Computed values

Si vacancy near the interface of nitridated SiO<sub>2</sub> with the polar faces of 4H-SiC, 3.8 Å into the 4H-SiC from interface 2, the C face, (000-1), of 4H-SiC against nitrided SiO2, at a site bonded to 4 C
functional: DFT-HSE06
remark: one site in one model; a metastable level; the defect moves or rebonds away from this site; its rebonding leaves an atom further out short of a bond; this method missed its lab check
trap energy E<sub>T</sub> − E<sub>V</sub> for the +1/0 transition, with E<sub>V</sub> of 4H-SiC: 2.19 eV
ε(+1/0) relative to the conduction band minimum of 4H-SiC, measured downward: 0.94 eV
thermodynamic charge-state transition energy (+1/0) measured from the valence band top of amorphous SiO<sub>2</sub>: 4.51 eV
CTL (+1/0) depth below the a-SiO<sub>2</sub> CBM: 2.96 eV